r2SCAN meta-GGA predicts that an O atom (bonded to 2 Ga and 1 Zn; 2.90 Å from the defect) at an O vacancy holding one H (charge -1; as H on metal; the missing O was bonded to 2 In, 1 Ga and 1 Zn; nearest metals Ga at 1.7 Å, Zn at 2.6 Å, In at 2.6 Å, In at 3.0 Å and Zn at 3.4 Å) in underdense amorphous InGaZnO4 of density 4.75 g/cm³ (remark: such values missed their lab check; a learned potential made the glass; it may ionize in a larger cell; metals trap two of the electrons, and in HSE06 such forms are almost never as stable as charge +1; includes a lasting rearrangement of the glass) has a C_Q (e²qQ/h) of ¹⁷O of 5.29 MHz and an asymmetry parameter of the nuclear quadrupole interaction of 0.55.